Simulation summary

According to r2SCAN, an O atom (bonded to 1 In, 1 Ga and 2 Zn; 3.02 Å from the defect) at interstitial H (charge -1; as H on metal; nearest metals Zn at 1.6 Å, Ga at 2.0 Å, Zn at 2.2 Å, Zn at 2.8 Å and Ga at 2.9 Å) in amorphous InGaZnO4 (cooled at 3 K/ps) (remark: not checked against measurements; a learned potential made the glass; usually not the lowest form at this charge; without the cell's charged background, about 0.2 eV higher per unit of positive charge; with the core hole its sign may differ) has an O 1s binding energy shift without final-state effects, relative to the O average in the defect-free film of 0.14 eV and an O 1s binding energy shift without final-state effects, relative to the same atom in the absence of the defect of 0.12 eV.
At the r2SCAN level, Hf0.5Zr0.5O2 in the tetragonal P42/nmc phase with 6.25% silicon substitution on the cation sublattice (Hf15Zr15Si2O64 SQS supercell, one configuration, matched to the polar phase's (111) plane at +2% biaxial strain, own lowest-energy orientation) (remark: not checked against measurements; the tetragonal cell is distorted, and is tetragonal only on average) shows an average high-frequency dielectric constant ε∞ of 4.74.
According to r2SCAN-D4//ωB97X-D3(BJ), the gas-phase ion-pair formation e⁻ + n-C5H12 → CH3CHCH2CH2CH3⁺ + H⁻ + e⁻ (parent molecule: pentane) (remark: not checked against measurements) has a 0 K thermochemical threshold energy of 10.35 eV.
At the ωB97M-V//ωB97X-D3(BJ) level, the unimolecular decomposition of the isolated AsH(OH) cation to AsH + OH⁺ (remark: not checked against measurements) shows a ΔE of dissociation at 0 K of 7.99 eV.
At the HSE06 ΔSCF on r2SCAN+rVV10 geometries level, a C atom (in a molecule with no bond to the surface; bonded to 3 H and Si; one of 3 alike) of intact adsorbed SiMe3(NMe2) on SiO2(101) (α-cristobalite, single SiOH: 4.9 nm⁻²) (adsorbate coverage of 0.61 per nm²) (remark: not checked against measurements) shows a C 1s CLS (reference: C bonded to 3 H and 1 Si in gaseous TMSDMA) of 0.05 eV.
At the ωB97M-V//ωB97X-D3(BJ) level, the gas-phase dissociative ionization e⁻ + MgCl(OEt) → MgCl⁺ + OEt + 2 e⁻ (remark: not checked against measurements; a structure keeps a stray imaginary mode) shows a 0 K thermochemical threshold energy of 11.64 eV.
According to optB88-vdW//rev-vdW-DF2, the step c-[CH(O)CH2CH2CHCHCH](ad) → chd(ad) + O(ad) on the (10-11) facet of Ru (chd: 1,3-cyclohexadiene) (remark: the same calculation in rev-vdW-DF2 missed its lab check) has an intrinsic activation energy of the surface step, from the adsorbed reactant of 0.45 eV.
According to ωB97M-V//ωB97X-D3(BJ), gaseous SnMe2(Me-amd) (name: (N,N'-dimethylacetamidinato)dimethyltin) (remark: not checked against measurements) has an adiabatic EA (anion rearranges during geometry optimization) of 1.88 eV.
At the r2SCAN+rVV10 level, dicarbonyl(cyclopentadienyl)cobalt adsorbed on Cu native-oxide surrogate, Cu2O(100) with 5.6 bridging OH per square nanometer (supercell area of 1.43 nm²) shows a dipole moment change per cell upon adsorption (positive end outward = positive) of 0.30 e Å, a zero-point correction to the adsorption energy, ΔE_ZPE of 0.02 eV and an entropy change upon adsorption within the harmonic approximation, T = 250 °C, p = 1 bar of -175 J/(mol K).
According to PBEsol ΔSCF on HSE06 geometries, a Si atom (bonded to 2 O at 1.61 to 1.68 Å and 1 C at 1.88 Å; 1.5 Å from the defect's centre; 1.1 Å into the amorphous SiO2 from the interface at the C face (000-1) of 4H-SiC) at an O vacancy (charge 0; 1.7 Å into the amorphous SiO2 from the interface at the C face (000-1) of 4H-SiC) in a stack of SiO2 on 4H-SiC(0001) and (000-1) (remark: atoms' shifts narrowly missed their lab check; one small model of the interface; the frozen core made Si's shifts 12% too large in test molecules; includes this model's interface dipole) has a Si 2p CLS vs. the mean BE inside defect-free 4H-SiC of 1.19 eV, an initial-state Si 2p CLS vs. the mean line of the defect-free 4H-SiC interior of 0.98 eV and a core-hole screening component of the silicon 2p XPS shift from the mean peak position inside the 4H-SiC without the defect of 0.21 eV.
At the PBE0-D3(BJ) level, gaseous AlMeCl2(NCMe) (NCMe: acetonitrile) shows a central-atom-to-ligand Al-C distance of 1.940 Å, a central-atom-to-ligand Al-Cl distance of 2.132 Å, a central-atom-to-ligand Al-N distance of 2.002 Å, an intrinsic atomic orbital charge on the central Al of 1.02 e and a Bader charge of the central Al atom of 2.41 e.
At the CCSD(T)//ωB97X-D3(BJ) level, gaseous 1-C4H8 (name: 1-butene) shows a vertical ionisation energy (VIE) of 9.92 eV and an ionization energy (adiabatic) of 9.55 eV.
According to scalar-relativistic CCSD(T), an isolated system of one neutral selenium atom and one neutral thallium atom (classical trajectories on the repulsive branch of the lowest potential curve found, at the stated c.m. energy) (remark: not checked against measurements) has a momentum-transfer cross section at 100 eV of 5.06 Å², a momentum-transfer cross section at 300 eV of 3.30 Å², a momentum-transfer cross section at 1000 eV of 1.89 Å² and a momentum-transfer cross section at 3000 eV of 1.04 Å².
According to r2SCAN with semicore states, an O atom (bonded to 3 In and 1 Zn at 1.90 to 2.29 Å) in amorphous mixed oxide of indium, gallium and zinc in the atomic proportions 5:1:3 (melt-quench model no. 2, without defects) (remark: such values missed their lab check; a learned potential made the glass; the sign means little, as η is near 1) has a ¹⁷O quadrupolar coupling constant C_Q of 2.16 MHz.
At the LC-ωPBE-D3(BJ)/SMD//B3LYP-D4 with no outer waters level, the aqueous conversion of [Sn(NH3)(OH)(H2O)3]⁺ (roughly square pyramidal, singlet) to [Sn(NH3)(OH)(H2O)]⁺ (trigonal pyramidal, singlet) (balanced with H2O(l)) (remark: not checked against measurements) shows a standard Gibbs energy difference (products − reactants) at 25 °C of -16.8 kJ/mol.
According to DD-RSH-CAM, platinum on the silicon site (Pt_Si) in alpha-Si3N4 (6c Wyckoff site, 4 N neighbors, mean distance 1.74 Å) (remark: spin-orbit coupling matters here, and is left out; less sure for a partly filled d or f shell) has a trap level Et − Ev (−/2−) of 4.24 eV, a trap depth Ec − Et (−/2−) of 3.01 eV, a trap level Et − Ev (2−/3−) of 5.06 eV, a trap depth Ec − Et (2−/3−) of 2.19 eV, a trap level Et − Ev (3−/4−) of 5.39 eV and a trap depth Ec − Et (3−/4−) of 1.86 eV.
At the RPBE//rev-vdW-DF2 level, PO adspecies on the Si-terminated (011) surface of IrSi (cell axes b < a < c) (remark: the same calculation in rev-vdW-DF2 missed its lab check) shows a formation energy E_f with respect to gaseous H2O, PH3 and H2 of -1.24 eV.
According to ωB97M-V//ωB97X-D3(BJ), the gas-phase dissociative ionization e⁻ + 4-MeC6H4NH2 → C6H6N (SMILES Nc1cc[c]cc1) + CH3⁺ + 2 e⁻ (parent molecule: 4-methylaniline) has a 0 K thermochemical threshold energy of 14.21 eV.
According to rev-vdW-DF2, H2S adsorbed on a bare TiSi2 (C54) (001) slab (coverage 0.64 per nm², reacted: split into SH (on Si and Ti) and H (on Si and Ti), 1 S-H bond opened) (remark: not checked against measurements; the thin slab distorts; the surface is metastable, as it has a lower form; other products may be lower) has a reactive chemisorption energy, gas-phase reference (negative = exothermic) of -1.76 eV.
At the HSE06 on r2SCAN+rVV10 geometries level, HfO2 (polar orthorhombic Pca2₁) doped with Ca on 3.12% of the cation sublattice and charge-balanced by vacancies on 1.56% of O sites (+3% biaxially strained (001) film, disorder represented by a single Hf31CaO63 SQS, concerted polarization flip via Pbcm as the oxygens pass between cations from one side of their plane to the other) (remark: not checked against measurements) shows an activation barrier for ferroelectric switching of 209.4 meV per formula unit.
At the rev-vdW-DF2 level, Mo(PF3)6(ads) → Mo(PF3)5(ads) + PF3(ads) on hexagonal MoSi2(10-11) (Si termination) (remark: this method puts whole depositions too far uphill) shows a ΔE of reaction with adsorbates at infinite separation of -0.66 eV.
According to ωB97M-V//ωB97X-D3(BJ), the gas-phase dissociation GaCl(NMe2)2 → GaCl(NMe2) + NMe2 (remark: not checked against measurements) has a bond dissociation energy (BDE) at 0 K of 3.10 eV.
At the a collision-limit estimate on CCSD(T)//PBE0-D3(BJ) level, the gas-phase reaction Si(NMe2)3(OSiH3) → Si(NMe2)2(OSiH3) + NMe2 (remark: not checked against measurements) shows an upper limit of log10 k∞ (k∞ in s⁻¹) at 200 °C of -26.3, an upper limit of log10 k∞ (k∞ in s⁻¹) at 300 °C of -18.2 and an upper limit of log10 k∞ (k∞ in s⁻¹) at 400 °C of -12.5.
At the transition-state theory on rev-vdW-DF2//r2SCAN+rVV10 level, the reaction InCp → C5H4In* + H* (by C-H scission, on the surface's metal atoms; InCp = (cyclopentadienyl)indium) on TiN(100) (clean surface) (1.16 nm² periodic slab, gas held at 10 Pa) (remark: this method missed its lab check on sticking probabilities; its electronic state is in doubt; with estimated vibrations) shows a log k (base 10, k in s⁻¹) for the surface reaction from the adsorbed state at 250 °C of -2.8.
At the r2SCAN on r2SCAN+rVV10 geometries level, a vacuum-separated Hf0.5Zr0.5O2 (101) slab containing 6 cation planes and constructed from the tetragonal structure (space group P42/nmc) (indexed on a 3.6 × 3.6 × 5.2 Å cell, Hf and Zr in alternate planes, bare, doped with 2 N for O and 1 O vacancy per 45 Å² cell, dopants in the middle layers) (remark: not checked against measurements; the doped film is only metastable) shows a nitrogen doping energy ΔE for film + NH3 → doped film + H2O of 2.923 eV per N and an absolute change on doping in the vacuum-level difference between the two faces of 0.51 eV.
According to PBEsol, antipolar orthorhombic (Pbca) ZrO2 doped with 6.25 cat.% Si (Zr30Si2O64 SQS supercell, one configuration, matched to the polar phase's (001) plane at 0% biaxial strain, own lowest-energy orientation) (remark: not checked against measurements) has a calculated energy gap (counting any defect levels) of 3.5 eV.
At the scalar-relativistic CCSD(T) level, an isolated system of one neutral lanthanum atom and one neutral thallium atom (lowest state found, referenced to the free atoms) (remark: not checked against measurements) shows a V(r = 0.45 Å) of 6685.4 eV, a V(r = 0.5 Å) of 4856.1 eV, a V(r = 0.6 Å) of 2687.5 eV, a V(r = 0.8 Å) of 951.2 eV, a V(r = 0.9 Å) of 594.3 eV and a V(r = 1 Å) of 375.9 eV.
According to LAK on r2SCAN geometries, an O atom (bonded to 2 Ga and 1 Zn at 1.89 to 1.93 Å) in amorphous In-Ga-Zn oxide (In:Ga:Zn = 2:1:1) (defect-free, quenched sample 6) (remark: such values missed their lab check; a learned potential made the glass) has a ¹⁷O quadrupolar coupling constant C_Q of 4.57 MHz.
At the a collision-limit estimate on CCSD(T)//PBE0-D3(BJ) level, the gas-phase reaction GaCl2I → GaClI + Cl (remark: not checked against measurements) shows an upper limit of log10 k∞ (k∞ in s⁻¹) at 200 °C of -26.3, an upper limit of log10 k∞ (k∞ in s⁻¹) at 300 °C of -18.7 and an upper limit of log10 k∞ (k∞ in s⁻¹) at 400 °C of -13.4.
At the LAK with a full core hole on r2SCAN geometries level, an O atom (of a hydroxyl; neighbours Zn at 2.12 Å (which has 4 O), Zn at 2.18 Å (4 O), In at 2.22 Å (5 O); H at 0.972 Å; 0.97 Å from the defect) at interstitial H (charge +1; as a hydroxyl; nearest metals Zn at 2.5 Å, Zn at 2.6 Å, In at 2.7 Å, In at 3.0 Å and Zn at 3.3 Å) in amorphous In-Ga-Zn oxide (In:Ga:Zn = 5:1:6) (1 eV broadening, energy scale calibrated to ZnO's measured peak) (remark: not checked against measurements; a learned potential made the glass) shows an O K-edge absorption cross section at the 1st of 2 peaks of 1.37 Mb and a peak absorption cross section at the oxygen K edge (2nd peak out of 2) of 0.90 Mb.
According to transition-state theory on r2SCAN+rVV10, the reaction Hf(NMe2)4 → HfC8H24N4(H)* (in which the surface's O-H bond parts, with what it took from the surface in brackets; Hf(NMe2)4 = tetrakis(dimethylamido)hafnium) at a full inhibitor layer of hexamethyldisilazane (bound by SiMe3(NHSiMe3) + H* → SiC3H9* + SiC3H11N; 2.5 per nm²) on amorphous HfO2 with 6.7 OH per nm² (1.19 nm² cell, gas at 10 Pa) (remark: not checked against measurements; a product has no bond to the surface, and might desorb; one patch of a glass that a learned potential made; the product can fall back, so it assumes a further step that takes 1 s; with estimated vibrations) has a lg(r_net / s⁻¹) per site, competing pathways excluded, T = 150 °C of -14.0, a lg(r_net / s⁻¹) per site, competing pathways excluded, T = 250 °C of -15.3 and a lg(r_net / s⁻¹) per site, competing pathways excluded, T = 350 °C of -16.2.
At the r2SCAN-D4//PBE0-D3(BJ) level, the gas-phase reaction Zn(NEt2)2 + H2O → Zn(NEt2)(OH) + HNEt2 (remark: not checked against measurements) shows a molar enthalpy of reaction, Δ_rH_m, at 298 K of -16.2 kJ/mol.